{"formula": "Si: the Si(001) surface with 1 C, 2 O and 3 H added, structure ce36dc", "xc": "PBEsol", "energy from the start [eV]": 0.61}